ZrTi2V6 (C2/m), at 5 GPa / DFT-PBEsol / calculated bandgap: 0.00 eV
CsRbNiH4 (I-4m2) / DFT-r2SCAN (remark: doubtful) / directionally averaged hole effective mass (harmonic mean): 8.852 m0
MgNiC2O6 (R-3) / B3PW91 / calculated bandgap: 5.23 eV
TaRu8 (I4/mmm), +1% uniaxial strain along [001] / GFN1-xTB (tight binding) / strain-induced change in total energy: 1.533 meV atom⁻¹ / tension-positive uniaxial stress: 2.625 GPa
α-AgAlO2, +1.5% uniaxial strain along [11-20], other dimensions held / DFT (LDA) / effective mass of electrons: 0.50 m0
C12H8AgN5Te3 (C2) / r2SCAN+D3(BJ) / density: 2.858 g/cm3 / mean nearest-neighbour (NN) spacing: 1.320 Å / lattice parameter a: 24.64 Å / cell parameter along the b axis: 6.702 Å / c-axis length: 5.027 Å / angle β between the conventional lattice vectors a and c: 93.42 °
K2Al2IBr5 (P1), on the lattice of K2In2IBr5 / M05-2X / calculated bandgap: 4.45 eV
BaCaF2 (R-3m) / PET-MAD-S 1.6 (machine-learned potential) (remark: without LO-TO splitting) / ω_max(Γ): 307 cm^-1
cinnabar (HgS) (P3221) / TPSS / directionally averaged hole effective mass (harmonic mean): 0.928 m0
ScCoTiSi2 (C2/m) / DFT-r2SCAN / atomic volume: 14.8 Å³/atom
TiN (P-6m2) / DFT-PBEsol / bulk modulus B_0: 274 GPa; vs measured: TiN (Fm-3m): bulk modulus = 292 GPa
ZrTa3Pt2Ge4 (P-1) / DFT-r2SCAN / atomic volume: 16.8 Å³/atom